Calculated properties

RuCoGa2 (space group P4/mmm), on the lattice of RuPtGa2 | DFT-r2SCAN | mean distance to the nearest neighbour: 2.633 Å | mean distance from the Co site to its 14 nearest neighbours: 2.807 Å
ScSeF (space group Pnma), on the lattice of YSeF | DFT-PBEsol | mean distance to the nearest neighbour: 2.401 Å | mean distance from the Sc site to its 3 nearest neighbours: 2.228 Å
1T-hafnium diselenide (space group P-3m1), -1.5% uniaxial strain along [11-20], other dimensions held | r2SCAN+D3(BJ) | mean distance to the nearest neighbour: 2.652 Å | shortest distance from Se to its first shell of neighbours: 2.652 Å | longest distance from Se to its first shell of neighbours: 2.663 Å
RbLi2As (space group R-3m), on the lattice of RbLi2Sb | DFT-PBEsol | mean distance to the nearest neighbour: 2.892 Å | mean distance from the As site to its 6 nearest neighbours: 2.760 Å
ZnCd4SSe4 (space group Imm2), +3% shear strain between [100] and [010] | DFT-HSE06 | mean distance to the nearest neighbour: 2.579 Å | shortest distance from Cd to its first shell of neighbours: 2.563 Å | longest distance from Cd to its first shell of neighbours: 2.647 Å
AgCuAl2 (space group Pmm2), on the lattice of AgCuZn2 | DFT-r2SCAN | mean distance to the nearest neighbour: 2.630 Å | mean distance from the Al site to its 12 nearest neighbours: 2.717 Å
cubic BaZrO3 (space group Pm-3m), +1.5% shear strain between [110] and [001] | DFT-r2SCAN | mean distance to the nearest neighbour: 2.274 Å | shortest distance from Zr to its first shell of neighbours: 2.103 Å | longest distance from Zr to its first shell of neighbours: 2.103 Å
Ti6Nb3NiPd2 (space group Cmmm), +2.25% shear strain between [100] and [001] | DFT-r2SCAN | mean distance to the nearest neighbour: 2.705 Å | shortest distance from Ni to its first shell of neighbours: 2.680 Å | longest distance from Ni to its first shell of neighbours: 2.758 Å
AlBAs2 (space group R3m), +2% biaxial strain in the (0001) plane, other dimensions held | DFT-PBEsol | mean distance to the nearest neighbour: 2.201 Å | shortest distance from Al to its first shell of neighbours: 2.383 Å | longest distance from Al to its first shell of neighbours: 2.483 Å
TiPdNiGa (space group F-43m), on the lattice of TiPdNiAl | DFT-r2SCAN | mean distance to the nearest neighbour: 2.618 Å | mean distance from the Ga site to its 8 nearest neighbours: 2.618 Å
ScZnPO (space group P4/nmm), on the lattice of YZnPO | DFT-r2SCAN | mean distance to the nearest neighbour: 2.314 Å | mean distance from the Sc site to its 4 nearest neighbours: 2.148 Å
SnGeSi (space group C2/m), -2.4% biaxial strain in the (100) plane, other dimensions held | DFT-r2SCAN | mean distance to the nearest neighbour: 2.441 Å | shortest distance from Sn to its first shell of neighbours: 2.572 Å | longest distance from Sn to its first shell of neighbours: 2.784 Å
LiSnBr3 (space group P21/m), +3.38% shear strain between [100] and [010] | DFT-r2SCAN | mean distance to the nearest neighbour: 2.669 Å | shortest distance from Br to its first shell of neighbours: 2.531 Å | longest distance from Br to its first shell of neighbours: 3.138 Å
K2BiRuO6 (space group Fm-3m) | DFT-r2SCAN | mean distance to the nearest neighbour: 2.144 Å
Pb4Hg2Se4TeS (space group Cm), on the lattice of Cd4Hg2Se4TeS | DFT-r2SCAN | mean distance to the nearest neighbour: 2.850 Å | mean distance from the Pb site to its 4 nearest neighbours: 3.021 Å
TiMoN2 (space group I4_1/amd), on the lattice of TiNbN2 | DFT-r2SCAN | mean distance to the nearest neighbour: 2.132 Å | mean distance from the Mo site to its 6 nearest neighbours: 2.178 Å